crystal & symmetry & system & method & remark & result \\
\hline
all-amorphous HfO$_{2}$-on-In$_{3}$GaZn$_{2}$O$_{8}$ stack & - & In atom (bonded to 6 O at 2.07 to 2.38 Å; 4.7 Å into the amorphous In3GaZn2O8 from the interface) in a stack & r2SCAN ΔSCF on HSE06 geometries & atoms' shifts narrowly missed their lab check; one small model of the interface & In 3d CLS vs. mean BE inside a-In$_{3}$GaZn$_{2}$O$_{8}$ 0.09 eV \\
H-covered Si(001)-2×1 & - & reaction Si2H6(g) + H* → SiH3* + SiH4(g) (exchange with a surface group; the molecule's Si atom gives one of its own H atoms to the leaving group, and takes the surface's) at a surface Si atom, 2.36 nm² cell & transition-state theory on HSE06-D3(BJ)//r2SCAN+rVV10 & not checked against measurements & log rate (base 10, s⁻¹ per free site) with the gas at 1 Torr as the initial state, at 400 °C -8.1; log rate (base 10, s⁻¹ per free site) with the gas at 1 Torr as the initial state, at 600 °C -5.6; log rate (base 10, s⁻¹ per free site) with the gas at 1 Torr as the initial state, at 800 °C -4.0; log rate (base 10, s⁻¹ per free site) with the gas at 1 Torr as the initial state, at 1000 °C -2.9; log10 k$_{ads}$→TS (k in s⁻¹) at 400 °C -1.2; log10 k$_{ads}$→TS (k in s⁻¹) at 600 °C 2.0 \\
antipolar orthorhombic (Pbca) ZrO2 with Sn on 37.5% of the cation sites & - & stress-free, one quasi-random Zr20Sn12O64 cell & HSE06 on r2SCAN+rVV10 geometries & not checked against measurements & computed E$_{gap}$ (counting any defect levels) 4.56 eV \\
a-GaZnO (Ga:Zn = 1:5) & - & Zn atom (with a share of the trapped electrons; neighbours O at 1.99, 1.99 and 2.04 Å; nearest metal Ga at 2.41 Å; 4.89 Å from the defect) at an O vacancy holding one H (charge -1; as H on metal; the missing O was bonded to 1 Ga and 2 Zn; nearest metals Zn at 1.8 Å, Zn at 2.1 Å, Zn at 2.7 Å, Zn at 2.7 Å and Ga at 2.9 Å) & r2SCAN & such values missed their lab check; a learned potential made the glass; metals trap two of the electrons, and in HSE06 such forms are almost never as stable as charge +1 & ⁶⁷Zn NMR quadrupolar coupling parameter C_Q -12.6 MHz; electric field gradient asymmetry parameter 0.64 \\
oxygen vacancy in amorphous indium–gallium oxide (In:Ga atomic ratio 2:1) & - & averaged over 9 sites whose O site has 2 In and 1 Ga neighbours, Fermi energy at the CBM, μ taken from ½O$_{2}$ & HSE06 & a learned potential made the glass; not checked against measurements & formation energy at charge +2 2.30 eV \\
Y-substituted wurtzite AlN (8.33% cation-site substitution) & - & no applied stress, one SQS realization with cell contents Al$_{44}$Y$_{4}$N$_{48}$ & LDA & the same calculation in r2SCAN+rVV10 missed its lab check & k$_{t}$^2 10.5 % \\
fluorinated MgO(111), with 13.1 bridging F per nm² & - & band of the antisymmetric Mg-F stretch of F bonded to three Mg (mixed with the motion of the slab's own bonds; 15 modes per cell), lateral cell size 0.9 nm² & r2SCAN+rVV10 & such values missed their lab check in r2SCAN+rVV10 & harmonic vibrational frequency of the band's lowest mode 410 cm-1; highest harmonic normal-mode frequency within the band 461 cm-1 \\
underdense amorphous InGaZnO$_{4}$ of density 5.24 g/cm³ & - & O atom (bonded to 1 In, 1 Ga and 2 Zn; to 2 In and 2 Zn without the defect; 2.44 Å from the defect) at an O vacancy holding two H (charge +2; as one H on metal and a hydroxyl; the missing O was bonded to 2 Ga and 1 Zn; nearest metals Ga at 1.9 Å, Ga at 1.9 Å, Zn at 2.6 Å, In at 3.6 Å and Ga at 3.8 Å) & LAK on r2SCAN geometries & such values missed their lab check; a learned potential made the glass & C_Q(¹⁷O) 2.48 MHz \\
V_OH defect (one H inside an O vacancy) in a-In-Ga-Zn-O with In:Ga:Zn = 1:3:2 & - & charge +1, H coordinated by 2 Ga (1.67 Å, 1.85 Å), nearest-neighbour O of H at 2.69 Å & r2SCAN & a learned potential made the glass; this method's wavenumbers just missed their lab check & ω$_{max}$ of H (harmonic) 1553 cm-1; Bader net charge on hydrogen -0.46 e \\
Sn at the Σ9 symmetric tilt GB in bcc Mo with boundary plane (114) and tilt axis [1$\bar{1}$0] & - & replacing Mo, 4.75 solute atoms per nm² & r2SCAN & - & smallest distance between an tin atom and any molybdenum atom 2.76 angstrom; QTAIM (Bader) atomic charge of the Sn solute 0.01 e; change in grain boundary normal expansion with respect to the clean boundary 0.20 angstrom \\
single bismuth adatom on the clean tantalum-terminated (0001) surface of θ-TaN & - & - & transition-state theory on RPBE with rev-vdW-DF2's prefactor & the same calculation in r2SCAN+rVV10 missed its lab check on barriers & hop frequency per pathway in the easiest direction at 25 °C 260000 s⁻¹; hop frequency per pathway in the easiest direction at 100 °C 6e+06 s⁻¹; hop frequency per pathway in the easiest direction at 250 °C 2.2e+08 s⁻¹; hop frequency per pathway in the easiest direction at 400 °C 1.6e+09 s⁻¹ \\
neutral H atom interacting with a neutral Xe atom in vacuum & - & lowest-energy state found, with respect to the isolated atoms & scalar-relativistic Hartree-Fock & not checked against measurements & energy relative to the separated atoms at R = 1.2 Å 8.228 eV; energy relative to the separated atoms at R = 1.3 Å 6.034 eV; energy relative to the separated atoms at R = 1.4 Å 4.522 eV; energy relative to the separated atoms at R = 1.5 Å 3.457 eV; energy relative to the separated atoms at R = 1.6 Å 2.685 eV; energy relative to the separated atoms at R = 1.8 Å 1.667 eV \\
cubic Sc$_{2}$O$_{3}$ & - & defect pair of N substituting for O and Mg substituting for Sc, C1 geometry, q = +2 & PBEsol at r2SCAN's lattice & - & bond length r(N–O) in the defect centre 1.268 angstrom; interatomic distance d_Mg–O from the defect Mg, averaged over 4 adjacent O atoms 2.020 angstrom \\
In-Ga-Zn oxide (amorphous, 5:1:3 metal atomic ratio) & - & Zn atom (bonded to 4 O; 3.85 Å from the defect) at interstitial H (charge -1; as H on metal; nearest metals In at 1.8 Å, In at 2.1 Å, Zn at 2.3 Å, In at 3.2 Å and In at 3.3 Å) & HSE06 on r2SCAN geometries & such values missed their lab check; a learned potential made the glass; usually not the lowest form at this charge; includes a lasting rearrangement of the glass; the sign means little, as η is near 1 & ⁶⁷Zn NMR quadrupolar coupling parameter C_Q -43.6 MHz \\
wurtzite Al$_{0.67}$Sc$_{0.33}$N(0001) film sandwiched between two Pt(111) electrodes under short-circuit boundary conditions & - & 8 cation planes thick, ordered alloy with zigzag chains of the rarer cation, fcc Pt strained to fit the film, abrupt single-domain model, with 1/3 N removed for each outermost cation at its top interface, at the bottom electrode & PBEsol with a finer k-mesh on r2SCAN+rVV10 geometries & the same calculation in r2SCAN+rVV10 missed its lab check; a band edge may be pinned at the Fermi level; includes any change in the interface's bonding & change in electron Schottky barrier height on polarization reversal (P away from minus toward the electrode) -0.53 eV \\
fcc Cu(111) / melt-quenched TiN (≈ 10 Å) / fcc Cu(111) trilayer & - & energy minimum of 3 small configurations, bottom-up stacking, close-packed rows parallel, lead orientations aligned & PBEsol & the same calculation in r2SCAN missed its lab check; a learned potential made the glass & rigid work of separation at the weakest rigid cut 2.34 J/m²; relaxed W$_{sep}$ at the weakest rigid cut 1.76 J/m²; W$_{sep}$ (rigid), lower Cu to TiN 2.34 J/m²; rigid W$_{sep}$ between the TiN and the upper Cu 2.49 J/m² \\
amorphous SiO2 with 4.1 OH per nm² & - & reaction Ru(tmm)(CO)3 → Ru(tmm)(CO)2* + CO (Ru(tmm)(CO)3 = tricarbonyl(trimethylenemethane)ruthenium) at a full inhibitor layer of HCOOH (bound by HCOOH + OH* → CHO2* + H2O; 4.1 per nm²), less one molecule per cell,, 1.45 nm² cell & HSE06-D3(BJ)//r2SCAN+rVV10 & not checked against measurements; one patch of a glass that a learned potential made; the slab has a lower form & E$_{TS}$ − E(separated reactants) 1.29 eV; energy barrier with respect to the adsorbed state 1.88 eV; ΔE$_{TS}$, inhibited minus uninhibited surface, each at its best site 0.35 eV; reaction energy from the separated reactants to the adsorbed products 1.08 eV; overall reaction energy, separated reactants to separated products 1.28 eV \\
co-substituted layered hexagonal Al$_{0.67}$Sc$_{0.33}$N (no buckling allowed) with Be at a cation fraction of 2.08% and O at an anion fraction of 2.08% & - & no applied stress, one SQS realization with cell contents Al$_{31}$Sc$_{16}$BeN$_{47}$O & r2SCAN+rVV10 & - & ECN of N 4.5; average length of bonds to N 2.003 angstrom; ECN of O 4.5; average length of bonds to O 2.133 angstrom \\
H adatom on Rh(111) precovered with 13.9 F atoms per nm² & - & simulation cell of 1.01 nm² in the surface plane & rev-vdW-DF2 & this method missed its lab check on clean surfaces; an adsorbed atom has sunk below the surface & formation energy E$_{f}$ with respect to gaseous H$_{2}$ 0.37 eV; ΔE$_{ads}$ relative to the clean surface (positive = weaker adsorption) 0.89 eV \\
splitting of surface-bound RuO$_{4}$ into adsorbed RuO$_{3}$ and one oxygen adatom on the aluminum-terminated (100) face of RuAl precovered with 22.3 ruthenium atoms per square nanometer & - & simulation cell of 1.07 nm² in the surface plane & optB88-vdW//rev-vdW-DF2 & the same calculation in rev-vdW-DF2 missed its lab check on clean surfaces' barriers; the program warned about an electronic state; it may split as it lands; the surface itself rearranges; the layer rearranges into a lower form than its reference; the layer is metastable & forward barrier E$_{a}$,fwd, referenced to the adsorbed reactant 1.00 eV \\
amorphous Al2O3 with 7.2 OH per nm² & - & reaction [C3H7O]* + Mo(CO)6 → [C3H7O]Mo(CO)5* + CO at a full inhibitor layer of isopropanol (bound by iPrOH + OH* → C3H7O* + H2O; 3.6 per nm²), less one molecule per cell,, 1.11 nm² cell, gas at 10 Pa & transition-state theory on r2SCAN+rVV10 & not checked against measurements; one patch of a glass that a learned potential made; the slab has a lower form; with estimated vibrations & activation energy for reaction out of the adsorbed state from the Arrhenius equation at 250 °C 1.38 eV; log10 of the pre-exponential factor for the reaction from the adsorbed state in s⁻¹ at 250 °C 12.4; base-10 logarithm of the unimolecular rate constant from the adsorbed state in s⁻¹ at 250 °C -0.9; log10(k_−1/s⁻¹) for the reverse step at 250 °C 8.9; decadic logarithm of the reaction probability per incident molecule at 250 °C -11.7 \\
Al3Sc & Pm-3m & Zr on Al's site & RPBE & not checked against measurements & defect formation energy relative to the lowest-energy Zr site at the Al-rich limit where a native defect becomes spontaneous 3.33 eV; defect formation energy relative to the lowest-energy Zr site at the Sc-rich limit where a native defect becomes spontaneous 0.36 eV; formation energy relative to the most stable Zr site, at the midpoint of the chemical potential range 1.85 eV \\
orthorhombic Mo$_{2}$Ni$_{6}$P$_{3}$ & Pmmn, No. 59 & relaxed using the r2SCAN functional, a the shortest axis and b the longest & LAK + Boltzmann transport with a constant mean free path & the same calculation in r2SCAN missed its lab check & ordinary R$_{H}$ (B ∥ a, B → 0, 295 K) 5.96 ×10⁻¹⁰ m³/C; low-field ordinary Hall constant at 295 K for a field applied along the b direction (positive if hole-like) 6.99 ×10⁻¹⁰ m³/C; ordinary Hall resistivity per unit field ρ$_{H}$/B at 295 K for weak B along c (negative for electron-like conduction) 5.07 ×10⁻¹⁰ m³/C; low-field ordinary Hall constant at 295 K, averaged over field directions (positive if hole-like) 6.00 ×10⁻¹⁰ m³/C \\
gas-phase reaction Si(OCH3)3(CH2CH2CH3) + cyclo[NHSiH2NHSiH2] → Si(OCH3)2(CH2CH2CH3)(cyclo[NSiH2NHSiH2]) + CH3OH & - & second reactant: a molecular model of a silazane ring of two Si; surface modeled: silicon nitride & ωB97X-D3(BJ) & a structure keeps a stray imaginary mode & Δ$_{r}$S(298 K, 1 bar) -8.9 J/(mol K); change in zero-point energy on reaction 0.1 kJ/mol \\
gas-phase reaction Zr(NMe2)3(NEt2) → ZrH(NMe2)3 + EtN=CHMe & - & - & transition-state theory on CCSD(T)//PBE0-D3(BJ) & not checked against measurements; the saddle lies below the separated products & log10[k∞(200 °C)/s⁻¹] -4.5; log10[k∞(300 °C)/s⁻¹] -1.5; log10[k∞(400 °C)/s⁻¹] 0.7 \\
gas-phase ion-pair formation e⁻ + Ru(C4H6)(CO) → Ru(CO)⁻ + 1,3-C4H6⁺ + e⁻ & - & ligand: butadiene & ωB97M-V//ωB97X-D3(BJ) & not checked against measurements & 0 K thermochemical limit for the reaction 10.31 eV \\
polar orthorhombic Pca2₁ HfO$_{2}$ with Al on an Hf site paired with a vacant O site at the 180° domain wall on (100) & - & for a complex in the +1 charge state at (0, 0, 0) and (0.25, -0.25, -0.25) of the nonpolar parent cell, one per 51 Å² of wall, 3-fold oxygen site, tetragonal distortion unreversed, polar layers in registry & PBEsol on r2SCAN+rVV10 geometries & not checked against measurements; uncorrected for its images' field, which can attract the wall & magnitude of ΔE between the domains on either side of the wall 0.363 eV \\
1L MoS$_{2}$, fluorine-for-sulfur substitution, 2.9 atoms/nm² & - & lateral cell area of 1.40 nm² & r2SCAN+rVV10 & - & Q$_{Bader}$ (mean) of added F bound to 2 Mo -0.72 e; mean bonded F-Mo interatomic distance, added F attached to 2 Mo 2.144 angstrom \\
dissociative electron attachment to gas-phase GaH$_{2}$(OH$_{2}$) giving GaH(OH$_{2}$)⁻ (a weakly bound complex of fragments) + H & - & - & ωB97M-V//ωB97X-D3(BJ) & not checked against measurements & 0 K thermochemical limit for the reaction 1.53 eV \\
fragmentation of adsorbed SiF$_{3}$CH$_{3}$ into CH$_{3}$ and SiF$_{3}$ adspecies on Si-terminated NbSi$_{2}$(10$\bar{1}$2) & - & - & optB88-vdW//rev-vdW-DF2 & the same calculation in rev-vdW-DF2 missed its lab check; the surface itself rearranges; a much lower path may exist; DFT didn't follow the whole path & forward barrier E$_{a}$,fwd, referenced to the adsorbed reactant 1.25 eV; transition-state energy relative to the gas-phase reactant 0.85 eV \\
bare C54-TiSi2(001) & - & surface Ti atom (bonded to H and 7 Si, and to C and Ga of the adsorbate; level with the adsorbate-free surface's top heavy atom) beside reacted GaMe3 (split into C2H6Ga (on Si and Ti) and CH3 (on Si and Ti)), coverage 0.64 per nm² & r2SCAN ΔSCF on r2SCAN+rVV10 geometries & its lab check passed, but had no case like this; the thin slab distorts; the surface is metastable, as it has a lower form; other products may be lower & Ti 2p3/2 relative binding energy (substrate line set to zero) 0.49 eV; initial-state contribution to the substrate-referenced titanium 2p3/2 binding-energy shift 0.88 eV; Ti 2p3/2 XPS shift due to final-state effects, measured from the substrate's own peak -0.39 eV \\
ZrO$_{2}$:Sm (12.5 cat%) in the monoclinic P21/c phase with compensating V_O on 3.12% of sites & - & no applied stress, one SQS realization with cell contents Zr$_{28}$Sm$_{4}$O$_{62}$ & HSE06 on r2SCAN+rVV10 geometries & not checked against measurements; 4f levels left out & computed E$_{gap}$ (counting any defect levels) 5.10 eV \\